formula	symmetry	functional	formation energy [eV per atom]
Zr3Cu2Zn	Fd-3m	r²SCAN	-0.16